When AlNbHfC (P-3m1, trigonal) (+1.5% uniaxial strain along [0001]) is calculated with PBEsol, the mean atomic volume is 15.4 A^3/atom.
When Ba4SbNbS8 (C2/m) (-1.2% uniaxial strain along [010]) is calculated with PBE (remark: doubtful), the density of states N(E) averaged over approximately E<sub>F</sub> ± 0.4 eV is 0.196 states/eV per atom.